First-principles data

| Compound | Symmetry | Theory | Atomic volume [Å³ per atom] |
|---|---|---|---|
| BaIrRhB2 | I-4m2 | r2SCAN+SOC | 17.6 |